DFT results

AgAs<sub>2</sub>CuEu<sub>2</sub> (P-6m2, #187), on the lattice of Eu2AgCuP2 | SCAN (remark: doubtful) | density of states within about 0.2 eV of the Fermi energy 0.662 states/eV per atom | spin polarisation near the Fermi level 95.97 %
4H-silicon | Tersoff (force field) (remark: without LO-TO splitting) | highest Γ-point phonon frequency 536 cm-1 [expt.: Si (diamond, Fd-3m): highest zone-centre phonon = 519.5 cm⁻¹ (Raman)]